{"compound": "Mo5Al3", "space_group": "C2/c", "system": "Cr substituting for Mo (14-fold site), 1 in 20", "method": "PBEsol", "electronic density of states near the Fermi level (within about 0.4 eV) [states/eV per atom]": 0.628}